DFT-LDA run on rhombohedral AlGaN2 in R3m, +1.6% biaxial strain in the (0001) plane finished: atomic volume = 11 Å³/atom
TM run on tetragonal LiIn2SbTe2 in I-4m2 finished: hole eff. mass (directional harmonic avg.) = 0.219 m_0